First-principles data

[DFT-r2SCAN] MnAl2 (space group I4/mmm): resistivity × electron MFP, best axis = 9.7 10⁻¹⁶ Ω m², ρλ along the worst axis = 73.0 10⁻¹⁶ Ω m², degree of current spin polarization (negative when minority-spin dominated) = 0.00 %